Computed values

[Au(C3H4N2)2]+ in aqueous media (linear, singlet, ligand bound by 2 ring N, protonated at ring N ×2; ligand, in any protonation state: imidazole) was studied in B3LYP-D4/C-PCM with 12 explicit outer waters, where its mean coordination bond length ⟨Au–N(ring)⟩ equals 2.028 angstrom, its number of solute–H···OH₂ hydrogen bonds to the outer waters equals 2 and its number of hydrogen bonds accepted from outer-sphere water molecules equals 0.00.